{"formula": "a-Ga-Zn-O (cation ratio Ga:Zn = 2:1)", "case": "Ga atom (bonded to 4 O; to 5 O without the defect; 2.25 Å from the defect) at an O vacancy (charge +2; the missing O was bonded to 3 Ga; nearest metals Ga at 2.3 Å, Ga at 2.4 Å, Ga at 2.7 Å, Zn at 2.9 Å and Ga at 3.1 Å)", "xc": "HSE06 on r2SCAN geometries", "remark": "such values missed their lab check; a learned potential made the glass; includes a lasting rearrangement of the glass", "quadrupole coupling C_Q of ⁷¹Ga [MHz]": -21.8}
{"formula": "a-In-Ga-O (cation ratio In:Ga = 1:2)", "case": "Ga atom (bonded to 5 O at 1.88 to 1.94 Å), quenched sample no. 4, free of defects", "xc": "DFT (r2SCAN)", "remark": "such values missed their lab check; a learned potential made the glass", "quadrupole coupling C_Q of ⁷¹Ga [MHz]": 9.2, "field-gradient asymmetry η": 0.14}
{"formula": "a-In-Ga-O (cation ratio In:Ga = 1:5)", "case": "Ga atom (bonded to 4 O and 1 H; to 4 O without the defect; 1.63 Å from the defect) at an O vacancy holding one H (charge -1; as H on metal; the missing O was bonded to 3 Ga; nearest metals Ga at 1.6 Å, Ga at 1.8 Å, Ga at 2.5 Å, Ga at 3.4 Å and Ga at 3.6 Å)", "xc": "LAK on r2SCAN geometries", "remark": "such values missed their lab check; a learned potential made the glass; metals trap two of the electrons, and in HSE06 such forms are almost never as stable as charge +1", "quadrupole coupling C_Q of ⁷¹Ga [MHz]": 12.2}
{"formula": "Ga₂O₃ in the amorphous phase", "case": "Ga atom (bonded to 4 O and 1 H; to 4 O without the defect; 1.90 Å from the defect) at an O vacancy with one H 2.3 Å away (charge -1; as H on metal; the missing O was bonded to 3 Ga; the metals nearest to the vacant site are Ga at 1.0 Å, Ga at 1.7 Å, Ga at 3.0 Å, Ga at 3.5 Å and Ga at 3.6 Å)", "xc": "HSE06 on r2SCAN geometries", "remark": "such values missed their lab check; a learned potential made the glass; metals trap two of the electrons; includes a lasting rearrangement of the glass", "quadrupole coupling C_Q of ⁷¹Ga [MHz]": -20.2}
{"formula": "amorphous In-Ga-Zn oxide (In:Ga:Zn = 1:4:1)", "case": "Ga atom (bonded to 4 O and 1 H; to 5 O without the defect; 1.79 Å from the defect) at an O vacancy holding two H (charge 0; as two H on metals; the missing O was bonded to 3 Ga and 1 Zn; nearest metals Ga at 1.7 Å, Ga at 2.0 Å, Ga at 2.4 Å, Zn at 2.7 Å and Ga at 3.5 Å)", "xc": "DFT (r2SCAN)", "remark": "such values missed their lab check; a learned potential made the glass", "quadrupole coupling C_Q of ⁷¹Ga [MHz]": 12.7, "field-gradient asymmetry η": 0.28}
{"formula": "a-Ga-Zn-O (cation ratio Ga:Zn = 1:2)", "case": "Ga atom (bonded to 4 O; 3.82 Å from the defect) at an O vacancy (charge 0; the missing O was bonded to 1 Ga and 3 Zn; nearest metals Zn at 1.4 Å, Ga at 1.7 Å, Zn at 2.5 Å, Zn at 2.7 Å and Zn at 2.8 Å)", "xc": "LAK on r2SCAN geometries", "remark": "such values missed their lab check; a learned potential made the glass", "quadrupole coupling C_Q of ⁷¹Ga [MHz]": 20.0}
{"formula": "amorphous oxide with a metal composition of In:Ga:Zn = 2:3:1", "case": "Ga atom (bonded to 4 O; 2.29 Å from the defect) at interstitial H (charge -1; as a hydroxyl; nearest metals Ga at 2.3 Å, Ga at 2.3 Å, Ga at 2.7 Å, In at 2.8 Å and In at 2.9 Å)", "xc": "HSE06 on r2SCAN geometries", "remark": "such values missed their lab check; a learned potential made the glass; metals trap two of the electrons, and in HSE06 such forms are almost never as stable as charge +1", "quadrupole coupling C_Q of ⁷¹Ga [MHz]": 18.8}
{"formula": "amorphous oxide with a metal composition of In:Ga:Zn = 1:3:6", "case": "Ga atom (bonded to 4 O; 3.98 Å from the defect) at an O vacancy holding one H (charge -1; as H on metal; the missing O was bonded to 2 Ga and 2 Zn; nearest metals Zn at 1.8 Å, Zn at 2.2 Å, Ga at 2.7 Å, Ga at 3.1 Å and Ga at 3.4 Å)", "xc": "LAK on r2SCAN geometries", "remark": "such values missed their lab check; a learned potential made the glass; it may ionize in a larger cell; metals trap two of the electrons, and in HSE06 such forms are almost never as stable as charge +1", "quadrupole coupling C_Q of ⁷¹Ga [MHz]": 17.0}